DFT results

Task: estimate the PBEsol on HSE06 geometries result for a complex of a Nb dopant on a Hf site and a Sc dopant on a Hf site in monoclinic HfO2 (charge -1, spin 1/2, about C1 symmetry, nucleus: Hf with 7 O at 2.02 to 2.26 Å, 3.39 Å from the atom with the most spin).
Answer: N↑ − N↓ in the atom's Voronoi cell 0.012 electrons

Q: What does HSE06 give for N on O's site with added H near the interface of amorphous HfO2 on amorphous InGa3Zn2O8 (0.6 Å into the amorphous InGa3Zn2O8 from interface 1) (remark: one site in one model; the passivant doesn't stay bonded at the defect; this method missed its lab check)?
A: The one third of the trace of the 14N hyperfine tensor A, atom with the most spin, charge state +3 is 34.3 MHz.

Task: estimate the LDA result for Mn replacing Si at a (111) twin boundary in NiSi (MnP-type) (number of solute atoms per unit GB area = 2.63 nm⁻²) (remark: the solute's site lies off the boundary plane; the solute changed the boundary's structure).
Answer: μ(Mn solute) 3.30 μ_B

Q: What does RPBE//rev-vdW-DF2 give for CHCHCH* dissociating to C2H2* + CH* on Si/Ti-terminated C54 TiSi2(131) in the a < b < c axis convention (remark: not checked against measurements)?
A: The reaction energy relative to isolated adsorbed species, without coadsorbate interactions is -0.02 eV.

Q: What does r²SCAN give for a single F atom inserted into amorphous Ti42C17N41 (avg. over cells, w/o ZPE) (remark: not checked against measurements; a site's energy may be too low, if the glass itself settled; a cell of the glass isn't fully settled; the settled glass's own saddles weren't calculated, which makes the barrier unsure; a most stable site has a host atom moved to another place, and a lower one may have been missed; the glass itself settled at a site, which makes this unsure; for H in metallic glasses such barriers are mostly above the measured ones; a learned potential made the glass)?
A: The activation energy for diffusion is 2.65 eV.

Q: What does r2SCAN on HSE06 geometries give for B on Al's site next to Mg on Al's site in wurtzite AlN [P63mc] (charge +1, spin 1, about Cs symmetry, nucleus: Al with 4 N at 1.87 to 1.92 Å, 1.92 Å from the atom with the most spin) (remark: the isotropic part lacks core polarization)?
A: The ²⁷Al Fermi contact coupling A_iso is -12.6 MHz and the ²⁷Al anisotropic hyperfine constant b (A∥ = a + 2b) is 0.53 MHz.

Task: estimate the DD-PBE0 on HSE06 geometries result for Si on Y's site next to Si on Y's site in cubic Y2O3 [Ia-3] (charge +1, spin 1/2, on the Y site with 6 O at a mean 2.28 Å and the Y site with 6 O at a mean 2.28 Å, about C1 symmetry, nucleus: Si with 4 O at 1.65 to 1.70 Å, part of the defect, 3.63 Å from the atom with the most spin) (remark: this charge is never the stable one; the isotropic part lacks core polarization).
Answer: ²⁹Si isotropic hyperfine coupling constant -1.65 MHz and anisotropic HF interaction constant b for ²⁹Si (defined by A∥ = a + 2b) -0.16 MHz

Q: What does r2SCAN+rVV10 give for H-terminated Ge(111) (one H per top Ge atom) with 4.8 H per nm² replaced by Cl (A = 1.25 nm² per surface cell)?
A: The average Bader charge, before surface modification, on surface Ge atoms that receive 1 added Cl is 0.31 e, the avg. Bader partial charge, surface Ge carrying 1 added Cl, after modification is 0.49 e, the average backbond length to Ge before the modification for surface Ge bound to 1 of the added Cl (intact backbonds only) is 2.438 Å and the mean Ge–Ge back-bond length after modification, intact back bonds of surface Ge bonded to 1 added Cl is 2.438 Å.

Q: What does LAK on r2SCAN geometries give for a Ga atom (bonded to 5 O; 3.58 Å from the defect) at an O vacancy holding one H (charge -1; as H on metal; the missing O was bonded to 2 Ga and 2 Zn; nearest metals Ga at 1.8 Å, Zn at 2.2 Å, Ga at 2.4 Å, Zn at 3.3 Å and Ga at 3.6 Å) in amorphous 1:3:2 indium-gallium-zinc oxide (remark: such values missed their lab check; a learned potential made the glass; metals trap two of the electrons, and in HSE06 such forms are almost never as stable as charge +1)?
A: The ⁷¹Ga quadrupole coupling constant (C_Q) is -13.6 MHz.

Task: estimate the ωB97M-V//r2SCAN+rVV10 result for the reaction O-H* + O-Ni(iPr-amd)* → (O)2Ni* + HiPr-amd (later ligand exchange; following O-H* + Ni(iPr-amd)2 → O-Ni(iPr-amd)* + HiPr-amd; the grafted Ni is bonded to one O of the surface; iPr-amd = N,N'-diisopropylacetamidinato) on amorphous SiO2 with 4.1 OH per nm² (1.45 nm² cell) (remark: not checked against measurements; may be largely strain; one patch of a glass that a learned potential made).
Answer: reaction energy ΔE_r to the isolated products 2.13 eV, energy of reaction to the adsorbed products (desorption not included) -0.53 eV and desorption energy E_des (gaseous product) 2.67 eV

Task: estimate the r²SCAN result for an O atom (bonded to 2 In, 1 Ga and 1 Zn; 3.72 Å from the defect) at an O vacancy (charge +2; the missing O was bonded to 4 In; nearest metals In at 2.0 Å, In at 2.3 Å, In at 2.5 Å, In at 2.6 Å and In at 3.1 Å) in amorphous 4:1:1 indium-gallium-zinc oxide (remark: such values missed their lab check; a learned potential made the glass; includes a lasting rearrangement of the glass).
Answer: ¹⁷O quadrupole coupling C_Q (eQV_zz/h) -1.48 MHz and quadrupolar asymmetry 0.44

Task: estimate the RPBE//r2SCAN+rVV10 result for initially bare Co(0001), after adsorbing 9.5 Cl per nm² (0.63 nm² cell) (remark: r2SCAN+rVV10 missed its lab check on level shifts).
Answer: WF 5.07 eV and work function change relative to the unmodified surface 0.25 eV

Task: estimate the HSE06 on r2SCAN geometries result for a Zn atom (bonded to 4 O at 1.88 to 2.11 Å) in amorphous 2:3:1 indium-gallium-zinc oxide (non-defective cell, melt-quench realization 7) (remark: such values missed their lab check; a learned potential made the glass).
Answer: ⁶⁷Zn C_Q 24.8 MHz

Task: estimate the PBEsol ΔSCF on r2SCAN+rVV10 geometries result for a surface O atom (bonded to H and 2 Al, and to Al of the adsorbate; 0.1 Å above the adsorbate-free surface's top heavy atom) beside the adsorbed product of the step O-H* + O-AlMe(OiPr)* → (O)2Al(OiPr)* + CH4 (earlier: AlMe2(OiPr) monomer binds at O-H and loses Me as CH4) on hydroxylated α-Al2O3(0001) surface with 15.3 bridging OH groups per nm² (adsorption density 0.73 nm⁻²) (remark: its lab check passed, but had no case like this; the product may have lower forms).
Answer: BE(O 1s) relative to E_vac of the surface prior to adsorption (single-line experimental calibration) 537.08 eV and O 1s chemical shift referenced to the substrate's own O 1s line 2.74 eV

Q: What does HSE06 on r2SCAN+rVV10 geometries give for t-ZrO2:La (P42/nmc) with 6.25% La on the cation sublattice and 1.56% charge-compensating V_O on the O sublattice (epitaxially strained to the (001) plane of the polar phase at -2% biaxial strain, in its own lowest-energy orientation, single Zr30La2O63 SQS) (remark: the same calculation in r2SCAN+rVV10 missed its lab check)?
A: The energy relative to the polar orthorhombic Pca2_1 film is -3.5 meV per formula unit.

Task: estimate the r²SCAN result for a complex of a N dopant on an O site and an Y dopant on a Hf site in ordered Hf0.5Zr0.5O2 [Pc] (polar orthorhombic phase, Hf and Zr in alternate (001) planes, charge +3, at a 3-fold site of O, C1 symmetry, local vibrational mode: the highest of 2) (remark: its lab check passed, but had no case like this).
Answer: change in harmonic vibrational frequency on ¹⁵N labelling of the ¹⁴N atom of the defect -21.3 cm^-1 and harmonic isotopic shift on replacing ¹⁶O with ¹⁸O at a site 1.34 Å from the defect's N -20.8 cm^-1

Q: What does optB88-vdW//rev-vdW-DF2 give for the surface reaction Si2Cl6(ads) → SiCl2SiCl3(ads) + Cl(ads) on Co/Si-terminated CoSi(100) initially covered with CO at 3.4 per nm² (lateral cell area: 1.17 nm²) (remark: the same calculation in rev-vdW-DF2 missed its lab check on clean surfaces' barriers; any barrier to entering the layer is left out)?
A: The TS energy vs. gas-phase reactant is -1.14 eV.

Q: What does r2SCAN+rVV10 give for the reaction OH* + H* → O* + H2(g) (elimination from an adsorbed fragment; the group's H leaves with the other site's H, and its O atom bonds to that site) at two bonded surface atoms (Ga-OH and N-H) on otherwise unpassivated GaN(10-10) surface (lateral cell area of 1.32 nm²)?
A: The change in activation barrier due to zero-point energy is -0.25 eV and the change in the reaction energy on including ZPE, with the products fully separated is -0.33 eV.

Task: estimate the r²SCAN result for a Zn atom (bonded to 5 O; 3.68 Å from the defect) at interstitial H (charge -1; as a hydroxyl; nearest metals Ga at 2.5 Å, In at 2.7 Å, In at 2.9 Å, In at 2.9 Å and In at 3.0 Å) in amorphous 3:2:1 indium-gallium-zinc oxide (remark: not checked against measurements; a learned potential made the glass; it may ionize in a larger cell; metals trap two of the electrons, and in HSE06 such forms are almost never as stable as charge +1; includes a lasting rearrangement of the glass; without the cell's charged background, about 0.2 eV higher per unit of positive charge; with the core hole its sign may differ).
Answer: initial-state Zn 1s binding energy relative to the average for zinc in the defect-free film 0.01 eV and defect-induced initial-state shift in the Zn 1s binding energy of the same atom 0.07 eV

Q: What does r²SCAN give for a Ga atom (bonded to 6 O; to 5 O without the defect; 2.53 Å from the defect) at an O vacancy holding two H (charge +2; as one H on metal and a hydroxyl; the missing O was bonded to 1 In, 1 Ga and 2 Zn; nearest metals Zn at 1.9 Å, Zn at 2.0 Å, Ga at 2.2 Å, In at 2.4 Å and Ga at 3.5 Å) in amorphous 1:4:1 indium-gallium-zinc oxide (remark: such values missed their lab check; a learned potential made the glass; the structure isn't a minimum in HSE06)?
A: The ⁷¹Ga quadrupole coupling constant (C_Q) is -39.8 MHz and the quadrupolar asymmetry is 0.19.

Task: estimate the r2SCAN ΔSCF on r2SCAN+rVV10 geometries result for a C atom (bonded to 2 H and 2 C; one of 2 alike) of intact adsorbed BuNH2 on Ru(0001) slab with an ordered (2×2) overlayer of O adatoms in threefold hcp positions (¼ monolayer) (adsorption density 0.99 nm⁻²) (remark: not checked against measurements; the hole is probably overscreened in this small cell).
Answer: core-level C 1s binding-energy shift (relative to C bonded to 2 H and 2 C in gaseous BuNH2, a mean over 2 such atoms, after adding the adsorbate-free surface's work function) -0.41 eV and final-state (screening) part of the C 1s shift (relative to C bonded to 2 H and 2 C in gaseous BuNH2, a mean over 2 such atoms, after adding the adsorbate-free surface's work function) -1.44 eV

Q: What does r²SCAN give for an O atom (bonded to 2 Ga and 1 Zn; 3.46 Å from the defect) at an O vacancy (charge +2; the missing O was bonded to 3 Ga; nearest metals Ga at 2.3 Å, Ga at 2.4 Å, Ga at 2.7 Å, Zn at 2.9 Å and Ga at 3.1 Å) in amorphous gallium zinc oxide with an atomic Ga:Zn ratio of 2:1 (remark: such values missed their lab check; a learned potential made the glass; includes a lasting rearrangement of the glass)?
A: The ¹⁷O quadrupole coupling C_Q (eQV_zz/h) is -6.52 MHz and the quadrupolar asymmetry is 0.68.

Q: What does ωB97M-V//ωB97X-D3(BJ) give for the gas-phase dissociation Nb(O)H(OiPr)2⁻ → NbO(OiPr)2 + H⁻ (remark: not checked against measurements)?
A: The energy of dissociation at 0 K is 2.97 eV.

Q: What does r2SCAN+rVV10 give for Mg-substituted polar orthorhombic Hf0.25Zr0.75O2 with Mg on 6.25% of cation sites and 3.12% of the O sites vacant to compensate it (fully relaxed, single Zr23Hf7Mg2O62 SQS)?
A: The volume per cation site is 33.63 Å3 and the mean polar shift of the anions from ideal fluorite positions is 0.243 Å.

Task: estimate the r²SCAN result for aluminum solute at the Σ3[1-10](111) symmetrical tilt grain boundary in body-centered cubic tungsten (substituted for the most compressed W atom, one solute atom per 0.70 nm² of grain boundary) (remark: this method missed its lab check).
Answer: E_seg relative to a substitutional site in bulk W (negative if bound) -0.44 eV

Q: What does PW6B95-D3(BJ)//ωB97X-D3(BJ) (ωB97X-V for some structures) give for the bimolecular gas-phase exchange Co(CH2CHCH2)(CO)3 + AlH(CH3)2 → CoH(CO)3 + Al(CH2CHCH2)(CH3)2 (remark: not checked against measurements; the saddle lies below the separated products)?
A: The enthalpy of activation at 298 K (singlet pathway, from separated reactants) is 34.3 kJ/mol.

Task: estimate the LDA result for polar o-phase (Pca21) Hf0.75Zr0.25O2 containing uncompensated O vacancies at a site concentration of 6.25% (stress-free cell, one SQS of composition Hf24Zr8O60, uniform +P to -P reversal, polar ↔ spacer layers) (remark: not checked against measurements; an electronic state is unsure).
Answer: energy of the switched state referenced to the as-built state, dopants staying on the same sites 18.4 meV per formula unit

Task: estimate the harmonic transition-state theory on r2SCAN+rVV10//rev-vdW-DF2 result for the reaction HCOOH* → COOH* + H* on Ir(111) precovered with 7.8 CO per nm² (1.03 nm² cell) (remark: the same calculation in rev-vdW-DF2 missed its lab check on clean surfaces' barriers; the layer rearranges into a higher form than its reference, and a lower one may exist; any barrier to entering the layer is left out; the saddle is mainly another motion than the bond's breaking).
Answer: log10 γ (reaction probability per gas-phase collision with the surface, no blocking by the layer, 300 °C) -4.3

Q: What does HSE06 give for B on C's site next to Sc on Si's site in 4H-SiC [P63mc] (in its lowest form at each charge) (remark: not checked against measurements)?
A: The change in defect formation energy at -1.5% volumetric strain under hydrostatic deformation, charge state 0 is 252 meV, the change in defect formation energy at +1.5% volumetric strain under hydrostatic deformation, charge state 0 is -250 meV, the strain-induced shift in formation energy under -2% in-plane biaxial strain on (001), charge state q = 0 is 550 meV, the strain-induced shift in formation energy under +2% in-plane biaxial strain on (001), charge state q = 0 is -608 meV, the formation enthalpy change of the defect in charge state 0 with uniaxial loading along [100] to -1% strain, preferred orientation is 62 meV and the formation enthalpy change of the defect in charge state 0 with uniaxial loading along [100] to +1% strain, preferred orientation is -181 meV.

Task: estimate the r²SCAN result for an O atom (bonded to 4 Zn; 3.51 Å from the defect) at interstitial H (charge -1; as a hydroxyl; nearest metals Zn at 2.4 Å, Ga at 2.4 Å, Zn at 2.5 Å, Zn at 2.7 Å and Zn at 2.7 Å) in amorphous gallium zinc oxide with an atomic Ga:Zn ratio of 1:5 (remark: such values missed their lab check; a learned potential made the glass; metals trap two of the electrons, and in HSE06 such forms are almost never as stable as charge +1; includes a lasting rearrangement of the glass).
Answer: ¹⁷O quadrupole coupling C_Q (eQV_zz/h) -1.91 MHz and quadrupolar asymmetry 0.55

Task: estimate the PBEsol ΔSCF on r2SCAN+rVV10 geometries result for a Si atom (in H5Si2; bonded to 2 H and Si, and to O of the surface) of reacted Si2H6 (split into H5Si2 (on O) and H (on Ga)) on pristine (010) facet of β-phase Ga2O3 (adsorption density 0.73 nm⁻²) (remark: its lab check passed, but had no case like this; the surface is metastable, as it has a lower form; other products may be lower).
Answer: BE(Si 2p3/2) relative to E_vac of the surface prior to adsorption (single-line experimental calibration) 107.05 eV

Task: estimate the r2SCAN+rVV10 result for the band of the N-H stretch of weakly hydrogen-bonded NH bonded to Hf and Si (one mode per cell) at the reacting site before the step N-Hf(NH2)(NEtMe)2* + NH3 → N-Hf(NH2)2(NEtMe)* + HNEtMe (earlier: Hf(NEtMe)4 binds at N-H and loses NEtMe as HNEtMe, then NH3 replaces the grafted group's NEtMe with NH2, releasing HNEtMe) on β-Si3N4(0001) with 6.0 NH2/nm² and 6.0 NH/nm² (A_cell = 1.5 nm²).
Answer: mean bond distance of the stretching bonds 1.014 Å, axial component of the bond's Cartesian interatomic force constant 41.3 eV/Å² and H-bond contact distance between H and N 2.45 Å